Calculated properties

At the ωB97M-V/C-PCM//B3LYP-D4 level, the aqueous Si–O cleavage reaction between F⁻ and SiF₃-OGe(OH)₃ (a molecular model of the oxide of SiGe) (3 extra explicit H2O, [etchant] = 1 M, associative pathway) (remark: this method missed its lab check) shows a Gibbs energy barrier at 25 °C (largest rise from the reactants or any minimum reached first) of 49.8 kJ/mol and a log10 of the Eyring rate per bond in s⁻¹ (25 °C, 1 mol/L of etchant) of 4.1.

According to ωB97M-V/C-PCM//B3LYP-D4, the aqueous cleavage of the Si-N bond of Si(NH2)2F-NHSiH3 (a cluster model of silicon nitride) by H3PO4 (1 further explicit water, etchant at 1 mol/L, associative path) (remark: this method missed its lab check; probably overstates the barrier, as another protonated group would leave first; ωB97M-V's Si-N barriers are far below those from measured etch rates) has a Gibbs energy barrier at 25 °C (largest rise from the reactants or any minimum reached first) of 31.8 kJ/mol and a log10 of the Eyring rate per bond in s⁻¹ (25 °C, 1 mol/L of etchant) of 7.2.

According to ωB97M-V/C-PCM//B3LYP-D4, the aqueous cleavage of the Si-N bond of Si(OSiH3)3-NHSiH3 (a cluster model of silicon oxynitride) by acid hydrolysis with H3O⁺ (3 further explicit waters, etchant at 1 mol/L, an alternative to the lowest path found, associative path) (remark: this method missed its lab check; ωB97M-V's Si-N barriers are far below those from measured etch rates) has a Gibbs energy barrier at 25 °C (largest rise from the reactants or any minimum reached first) of 59.5 kJ/mol.

At the r2SCAN-D4/SMD//B3LYP-D4 level, the aqueous cleavage of the Si-O bond of Si(CH3)3-OSi(OH)3 (a cluster model of a silylated oxide or low-k film) by OH⁻ with N(CH3)4⁺ (3 further explicit waters, etchant at 1 mol/L, its parts already together, associative path) (remark: this method missed its lab check) shows a Gibbs energy barrier at 25 °C (largest rise from the reactants or any minimum reached first) of 89.8 kJ/mol and a log10 of the Eyring rate per bond in s⁻¹ (25 °C, 1 mol/L of preassociated etchant) of -2.9.

At the PBE0-D3(BJ)/SMD//B3LYP-D4 level, the SiHF-Si + HF₂⁻ reaction in water (Si–Si cleavage, (100)-like edge of the H-capped Si10 cage) (1 M etchant, 3 more waters treated explicitly, associative channel, distinct from the lowest-lying path found) (remark: this method missed its lab check; rough, as a constrained structure stands in for a saddle) shows a Gibbs energy barrier at 25 °C (largest rise from the reactants or any minimum reached first) of 75.0 kJ/mol.

At the PBE0-D3(BJ)/SMD//B3LYP-D4 level, the aqueous Si(OH)₃-OSiH₃ + F⁻ reaction (Si–O cleavage, SiO₂ cluster model) (1 further explicit water, etchant at 1 mol/L, associative path) (remark: this method missed its lab check; with so few waters the separated reactants lie too high, so the etchant seems too reactive) shows a Gibbs energy barrier at 25 °C (largest rise from the reactants or any minimum reached first) of 43.4 kJ/mol and a log10 of the Eyring rate per bond in s⁻¹ (25 °C, 1 mol/L of etchant) of 5.2.

At the r2SCAN-D4/SMD//B3LYP-D4 level, hydrolysis of the Sn–O bond in the SnO₂ cluster model Sn(OH)₂F-OSn(OH)₃ by H2O in aqueous solution (neat H₂O, hydrolytic route, 3 added explicit H₂O) (remark: this method missed its lab check; the metal has fewer neighbors than in many solids, so may react far more easily than its film; the metal may hold too few waters; ωB97M-V's barriers on metals are below measured ones; forms with a further bridge, which can be much lower, were left out) shows a Gibbs energy barrier at 25 °C (largest rise from the reactants or any minimum reached first) of 44.9 kJ/mol and a log10 of the Eyring rate per bond in s⁻¹ (25 °C, in pure water) of 4.9.

At the ωB97M-V/SMD//B3LYP-D4 level, the aqueous cleavage of the Si-N bond of Si(CH2SiH3)(OH)2-NHSiH3 (a cluster model of SiCN) by HF (3 further explicit waters, etchant at 1 mol/L, associative path) (remark: this method missed its lab check; ωB97M-V's Si-N barriers are far below those from measured etch rates) shows a Gibbs energy barrier at 25 °C (largest rise from the reactants or any minimum reached first) of 52.0 kJ/mol, a log10 of the Eyring rate per bond in s⁻¹ (25 °C, 1 mol/L of etchant) of 3.7 and a log10 of the second-order Eyring rate constant per bond in L mol⁻¹ s⁻¹ (25 °C, dilute limit) of 3.7.

At the ωB97M-V/SMD//B3LYP-D4 level, the aqueous reaction of water with Si(NHSiH₃)₂F-NHSiH₃ (a model cluster for silicon nitride) that breaks the Si–N bond with the help of H₂PO₄⁻ (3 extra explicit H2O, [etchant] = 1 M, associative pathway) (remark: this method missed its lab check; ωB97M-V's Si-N barriers are far below those from measured etch rates) shows a Gibbs energy barrier at 25 °C (largest rise from the reactants or any minimum reached first) of 47.2 kJ/mol, a log10 of the Eyring rate per bond in s⁻¹ (25 °C, 1 mol/L of etchant) of 4.5 and a log10 of the second-order Eyring rate constant per bond in L mol⁻¹ s⁻¹ (25 °C, dilute limit) of 4.5.

At the r2SCAN-D4/SMD//B3LYP-D4 level, the HF₂⁻-induced splitting of the Si–Si linkage in Si(OH)₃-SiH₃ (a molecular model of silicon) in water with NH₄⁺ present (reactants plus 3 explicit H2O, preformed etchant complex conc. 1 M, associative mechanism, alt. to lowest path found) (remark: this method missed its lab check) shows a Gibbs energy barrier at 25 °C (largest rise from the reactants or any minimum reached first) of 72.8 kJ/mol.

According to PBE0-D3(BJ)/SMD//B3LYP-D4, the H₃O⁺-assisted cleavage of the Si–N bond of Si(NH₂)₂(OH)-NHSiH₃ (a Si3N4 model cluster) by HF in water (3 further explicit waters, etchant at 1 mol/L, its parts already together, a second alternative to the lowest path found, associative path) (remark: this method missed its lab check; ωB97M-V's Si-N barriers are far below those from measured etch rates) has a Gibbs energy barrier at 25 °C (largest rise from the reactants or any minimum reached first) of 43.5 kJ/mol.

According to r2SCAN-D4/SMD//B3LYP-D4, the cleavage of the Si-N bond in SiH₂(NH₂)-NHSiH₃ (a model cluster for hydrogen-rich silicon nitride or polysilazane) by aqueous H₃PO₄ (3 extra explicit H2O, [etchant] = 1 M, associative pathway) (remark: this method missed its lab check; probably overstates the barrier, as another protonated group would leave first; ωB97M-V's Si-N barriers are far below those from measured etch rates) has a Gibbs energy barrier at 25 °C (largest rise from the reactants or any minimum reached first) of 28.8 kJ/mol and a log10 of the Eyring rate per bond in s⁻¹ (25 °C, 1 mol/L of etchant) of 7.7.